Calculated properties

Task: estimate the DFT-PBEsol result for Sn7Ge2Si7 in P3m1.
Answer: computed band gap 0.0 eV

Task: estimate the DFT-PBE result for Fe5ZnO8 in F-43m (-1.2% uniaxial strain along [110]).
Answer: volume 11 Å³/atom

Task: estimate the DFT-PBE result for GeSiO4 in C2 (under uniaxial strain of +0.75% in the [100] direction).
Answer: computed smallest direct gap 4.435 eV

Q: What does SevenNet-l3i5 (machine-learned potential) give for Co3Te4 in Fd-3m (+3% equibiaxial strain in (001))?
A: The volume is 22 Å³/atom.